First-principles data

| Crystal | Space group | System | Functional | Remark | Result |
|---|---|---|---|---|---|
| 4H-SiC | P63mc | Mg on C's site, 4H polytype, quasi-cubic (k) C site, charge +4, Mg relaxed off the site, like an interstitial beside a vacancy, no free-carrier scattering, averaged over directions | PBEsol (partly with r²SCAN force constants) + T-matrix and Boltzmann transport | the same calculation in r2SCAN missed its lab check on dopants that give free carriers; the defect's scattering is probably a little low; from a small supercell, whose images affect the defect strongly; rough, as an atom is too loosely held to be harmonic | κL at 300 K with 1 × 10¹⁷ defects/cm³ 423 W/(m K); phonon thermal conductivity at 300 K and a defect density of 1 × 10¹⁸ cm⁻³ 404 W/(m K); 300 K lattice thermal conductivity at a defect density of 1E19 cm-3 311 W/(m K); kph (300 K, defect conc. 1e20 cm⁻³) 134 W/(m K) |
| wurtzite aluminum nitride | P63mc | B_N defect, charge -2, no free-carrier scattering, 1e20 defects/cm³, averaged over directions | PBEsol (partly with r²SCAN force constants) + T-matrix and Boltzmann transport | the same calculation in r2SCAN missed its lab check on dopants that give free carriers; the defect's scattering is probably a little low; the change in the bonds probably reaches beyond the atoms calculated | phonon thermal conductivity at 300 K with defect-induced force-constant changes but no mass difference 160 W/(m K) |
| zincblende gallium(III) phosphide | F-43m | C_Ga defect, charge +1, no free-carrier scattering | HSE06 (partly with r²SCAN force constants) + T-matrix and Boltzmann transport | the same calculation in r2SCAN missed its lab check on dopants that give free carriers; the defect's scattering is probably a little low | κL at 300 K with 1 × 10¹⁷ defects/cm³ 114 W/(m K); phonon thermal conductivity at 300 K and a defect density of 1 × 10¹⁸ cm⁻³ 112 W/(m K); 300 K lattice thermal conductivity at a defect density of 1E19 cm-3 102 W/(m K); kph (300 K, defect conc. 1e20 cm⁻³) 60.7 W/(m K); lattice part of the thermal conductivity at 300 K with 1 × 10²¹ defects per cm³ 23.4 W/(m K) |
| indium gallium zinc oxide | R3m | Y_Ga defect, ordered model, neutral, 1e20 defects/cm³ | r²SCAN + T-matrix and Boltzmann transport | this method missed its lab check; the real, disordered material conducts heat much less well | lattice thermal conductivity perpendicular to the c axis at 300 K 24.2 W/(m K); κph(300 K) along c 18.6 W/(m K) |
| diamond (carbon) | - | W_i defect, neutral | PBEsol (partly with r²SCAN force constants) + T-matrix and Boltzmann transport | the same calculation in r2SCAN missed its lab check; rough, as it's largely extrapolated to long waves; from a small supercell, whose images affect the defect strongly | lattice part of the thermal conductivity at 300 K with 1 × 10²¹ defects per cm³ 71.7 W/(m K) |
| magnesia | Fm-3m | Sn_Mg defect, charge +2, no free-carrier scattering, 1e20 defects/cm³ | PBEsol (partly with r²SCAN force constants) + T-matrix and Boltzmann transport | the same calculation in r2SCAN missed its lab check on dopants that give free carriers; the defect's scattering is probably a little low | lattice thermal conductivity at 300 K with a boundary scattering length of 20 nm 16.1 W/(m K); lattice thermal conductivity at 300 K with a boundary scattering length of 100 nm 24.0 W/(m K); lattice thermal conductivity at 300 K with a boundary scattering length of 1000 nm 31.0 W/(m K) |
| zincblende indium(III) phosphide | F-43m | Se_P defect, charge +1, no free-carrier scattering, 1e20 defects/cm³ | HSE06 (partly with r²SCAN force constants) + T-matrix and Boltzmann transport | the same calculation in r2SCAN missed its lab check on dopants that give free carriers | κL (300 K, defect mass perturbation only) 52.0 W/(m K) |